1. γ-InSe (R3m) doped with As on 6.25% of the Se sites (1.1×10²¹ cm⁻³), bulk layered crystal, periodic array of neutral dopants, site beside 3 In (in its layer's lower half, along z), at the undoped r2SCAN+rVV10 lattice, site symmetry 3m: r2SCAN+rVV10 (remark: not checked against measurements; another form is close in energy, and other methods may prefer it) average As nearest-neighbor distance 2.581 angstrom, displacement Δr of As relative to the host lattice site 0.09 angstrom, average bond length of the replaced host atom before doping 2.645 angstrom, mean linear eigenstrain of the cell -0.209 %, lattice strain Δc/c₀ at zero stress -2.079 %, strain normal to the c axis if the cell were allowed to relax 0.726 %